{"formula": "(110) surface of zinc blende (F-43m) ZnO", "case": "clean surface, most stable termination considered", "xc": "r2SCAN+rVV10", "remark": "not checked against measurements", "γs [J/m^2]": 1.34}